First-principles data

H-decorated V_P near the interface of In0.5Ga0.5As grown pseudomorphically on InP(001), 2.3 Å from interface 1 on the InP side by HSE06 (remark: one site in one model; shallow levels aren't counted) -> equilibrium charge state with EF = E_VBM of In0.5Ga0.5As 2 e, equilibrium charge state with EF at the conduction band edge of In0.5Ga0.5As 0.00 e